{"compound": "germanium (space group Fd-3m) with a substitutional lead concentration of 1.4×10²¹ atoms/cm³ (3.12 at.%)", "system": "periodic arrangement of neutral dopant atoms, undoped bulk r2SCAN cell dimensions, without spin-orbit coupling, E_CBM evaluated at L", "method": "LAK on r2SCAN geometries", "remark": "not checked against measurements", "host-band free-carrier count per dopant": 0.00}
{"compound": "β-Ga2O3 (space group C2/m) doped with 1.6×10²¹ cm⁻³ In (4.17% substitution on the Ga sublattice)", "system": "charge-neutral periodic doping, site bonded to 6 oxygen atoms, cell fixed to the undoped r2SCAN lattice, dopant site symmetry m, no spin-orbit interaction", "method": "HSE06 on r2SCAN geometries", "remark": "not checked against measurements", "host-band free-carrier count per dopant": 0.00, "theoretical host E_g without dopants [eV]": 4.149, "theoretical occupied–unoccupied gap of the doped cell on the sampled k-grid [eV]": 4.172}
{"compound": "3C-SiC (F-43m) with Al on 3.12% of the C sites (1.5×10²¹ cm⁻³)", "system": "periodic array of neutral dopants, at the undoped r2SCAN lattice, no spin-orbit coupling", "method": "LAK on r2SCAN geometries", "remark": "not checked against measurements; one dopant per cell can't show mixed charge states", "host-band free-carrier count per dopant": 0.00}
{"compound": "InGaZnO4 (R3m) with Al on 6.25% of the Ga sites (7.7×10²⁰ cm⁻³)", "system": "crystal with Ga and Zn in separate layers, periodic array of neutral dopants, at the undoped r2SCAN lattice, no spin-orbit coupling", "method": "TASK on r2SCAN geometries", "remark": "not checked against measurements", "host-band free-carrier count per dopant": 0.00}
{"compound": "3C polytype of SiC (F-43m) with tin substituting for 3.12% of the silicon at a dopant density of 1.5×10²¹ cm⁻³", "system": "periodic dopants in the neutral charge state, lattice vectors of the r2SCAN-relaxed undoped host, spin-orbit effects omitted", "method": "LAK on r2SCAN geometries", "remark": "not checked against measurements", "host-band free-carrier count per dopant": 0.00}
{"compound": "Pb-doped Ge (Fd-3m, 6.8×10²⁰ cm⁻³, 1.56 at.% substitutional Pb)", "system": "regularly spaced neutral dopants, constrained to the pristine r2SCAN cell, no SO coupling, CBM assigned to the L point", "method": "HSE06 on r2SCAN geometries", "remark": "not checked against measurements", "host-band free-carrier count per dopant": 0.00}
{"compound": "R3m InGaZnO4 with 25% of the Zn atoms replaced by Be (3.1×10²¹ cm⁻³)", "system": "Ga and Zn ordered into separate layers, periodic impurities in the neutral charge state, lattice vectors from r2SCAN before doping, SOC off", "method": "r2SCAN meta-GGA", "remark": "not checked against measurements", "host-band free-carrier count per dopant": 0.00}
{"compound": "In-site-doped In2O3 (Ia-3) with [Sc]/([Sc] + [In]) = 3.12% (9.5×10²⁰ cm⁻³)", "system": "ordered neutral dopants, site CN = 6 (O neighbors), undoped-host lattice (r2SCAN), site sym. 2, w/o SOC", "method": "TASK on r2SCAN geometries", "remark": "not checked against measurements; another form is close in energy, and other methods may prefer it", "host-band free-carrier count per dopant": 0.00}
{"compound": "β-Ga2O3 (C2/m) with Se on 2.78% of the O sites (1.6×10²¹ cm⁻³)", "system": "periodic array of neutral dopants, site beside 3 Ga (1 of them tetrahedral), at the undoped r2SCAN lattice, no spin-orbit coupling", "method": "TASK on r2SCAN geometries", "remark": "not checked against measurements", "host-band free-carrier count per dopant": 0.00}
{"compound": "InAs (F-43m) with Tl replacing 3.12% of the In atoms (5.6×10²⁰ cm⁻³)", "system": "neutral dopants in a periodic supercell, lattice constants fixed at the undoped r2SCAN+rVV10 values, without SOC", "method": "HSE06 on r2SCAN geometries", "remark": "not checked against measurements", "host-band free-carrier count per dopant": 0.00, "theoretical host E_g without dopants [eV]": 0.381, "theoretical occupied–unoccupied gap of the doped cell on the sampled k-grid [eV]": 0.329}
{"compound": "4H-SiC (P63mc) with Ge on 1.56% of the C sites (7.6×10²⁰ cm⁻³)", "system": "periodic array of neutral dopants, site beside 4 Si (quasi-cubic), at the undoped r2SCAN lattice, site symmetry 3m, no spin-orbit coupling", "method": "r2SCAN meta-GGA", "remark": "not checked against measurements; another form is close in energy, and other methods may prefer it", "host-band free-carrier count per dopant": 0.00}
{"compound": "3C-SiC (F-43m) at a substitutional N doping level of 7.6×10²⁰/cm³ (1.56% of Si sites)", "system": "periodic impurity array (q = 0), undoped r2SCAN latt. params., site sym. 3m, w/o SOC", "method": "LAK on r2SCAN geometries", "remark": "not checked against measurements; one dopant per cell can't show mixed charge states", "host-band free-carrier count per dopant": 0.00}
{"compound": "Si3Ge (P-4m2) with C on 4.17% of the Si sites (1.5×10²¹ cm⁻³)", "system": "ordered alloy, periodic array of neutral dopants, site beside 4 Si, at the undoped r2SCAN lattice, site symmetry -42m, no spin-orbit coupling", "method": "TASK on r2SCAN geometries", "remark": "not checked against measurements; another form is close in energy, and other methods may prefer it", "host-band free-carrier count per dopant": 0.00}
{"compound": "Si-doped Ge (Fd-3m, 8.1×10²⁰ cm⁻³, 1.85 at.% substitutional Si)", "system": "regularly spaced neutral dopants, constrained to the pristine r2SCAN cell, no SO coupling, CBM assigned to the L point", "method": "HSE06 on r2SCAN geometries", "remark": "not checked against measurements", "host-band free-carrier count per dopant": 0.00, "theoretical occupied–unoccupied gap of the doped cell on the sampled k-grid [eV]": 0.750}
{"compound": "Si (Fd-3m) with Pb on 3.12% of the Si sites (1.5×10²¹ cm⁻³)", "system": "periodic array of neutral dopants, at the undoped r2SCAN lattice, no spin-orbit coupling", "method": "LAK on r2SCAN geometries", "remark": "not checked against measurements", "host-band free-carrier count per dopant": 0.00}
{"compound": "hexagonal SiC (4H, P6₃mc) with 1.0×10²¹ Sn atoms/cm³ occupying 2.08% of the Si positions", "system": "neutral impurity under periodic boundary conditions, hexagonal-layer site surrounded by 4 C, site-symmetry group 3m, cell held at the undoped r2SCAN lattice, without spin-orbit coupling", "method": "HSE06 on r2SCAN geometries", "remark": "not checked against measurements; another form is close in energy, and other methods may prefer it", "host-band free-carrier count per dopant": 0.00, "theoretical occupied–unoccupied gap of the doped cell on the sampled k-grid [eV]": 3.116}
{"compound": "3C-SiC (F-43m) at a substitutional Sn doping level of 4.5×10²⁰/cm³ (0.926% of Si sites)", "system": "periodic dopants in the neutral charge state, lattice vectors of the r2SCAN-relaxed undoped host, spin-orbit effects omitted", "method": "r2SCAN meta-GGA", "remark": "not checked against measurements", "host-band free-carrier count per dopant": 0.00}
{"compound": "InGaZnO4 (R3m) with Sn on 25% of the Zn sites (3.1×10²¹ cm⁻³)", "system": "crystal with Ga and Zn in separate layers, periodic array of neutral dopants, at the undoped r2SCAN lattice, no spin-orbit coupling", "method": "HSE06 on r2SCAN geometries", "remark": "not checked against measurements; one dopant per cell can't show mixed charge states", "host-band free-carrier count per dopant": 0.00}
{"compound": "heavily hafnium-doped SnO2 (P42/mnm) with 2.08% tin-site substitution (5.7×10²⁰ cm⁻³)", "system": "periodic dopants in the neutral charge state, lattice vectors of the r2SCAN-relaxed undoped host, spin-orbit effects omitted", "method": "LAK on r2SCAN geometries", "remark": "not checked against measurements", "host-band free-carrier count per dopant": 0.00}
{"compound": "3C polytype of SiC (F-43m) with tin substituting for 3.7% of the silicon at a dopant density of 1.8×10²¹ cm⁻³", "system": "periodic dopants in the neutral charge state, lattice vectors of the r2SCAN-relaxed undoped host, spin-orbit effects omitted", "method": "r2SCAN meta-GGA", "remark": "not checked against measurements", "host-band free-carrier count per dopant": 0.00}
{"compound": "ZnO (P63mc) with Cd on 2.78% of the Zn sites (1.2×10²¹ cm⁻³)", "system": "periodic array of neutral dopants, at the undoped r2SCAN lattice, no spin-orbit coupling", "method": "HSE06 on r2SCAN geometries", "remark": "not checked against measurements", "host-band free-carrier count per dopant": 0.00, "theoretical host E_g without dopants [eV]": 2.514, "theoretical occupied–unoccupied gap of the doped cell on the sampled k-grid [eV]": 2.456}
{"compound": "4H-SiC (P63mc) with Al on 6.25% of the C sites (3.0×10²¹ cm⁻³)", "system": "periodic array of neutral dopants, site beside 4 Si (hexagonal), at the undoped r2SCAN lattice, site symmetry 3m, no spin-orbit coupling", "method": "LAK on r2SCAN geometries", "remark": "not checked against measurements; another form is close in energy, and other methods may prefer it; one dopant per cell can't show mixed charge states", "host-band free-carrier count per dopant": 0.00}
{"compound": "crystalline InGaZnO4 (R3m) containing 7.7×10²⁰ cm⁻³ of substitutional Mg on 6.25% of the Zn positions", "system": "Ga and Zn ordered into separate layers, periodic impurities in the neutral charge state, lattice vectors from r2SCAN before doping, SOC off", "method": "TASK on r2SCAN geometries", "remark": "not checked against measurements", "host-band free-carrier count per dopant": 0.00}
{"compound": "4H-SiC (P63mc) with Al on 2.08% of the C sites (1.0×10²¹ cm⁻³)", "system": "periodic array of neutral dopants, site beside 4 Si (hexagonal), at the undoped r2SCAN lattice, site symmetry 3m, no spin-orbit coupling", "method": "HSE06 on r2SCAN geometries", "remark": "not checked against measurements; another form is close in energy, and other methods may prefer it; one dopant per cell can't show mixed charge states", "host-band free-carrier count per dopant": 0.00}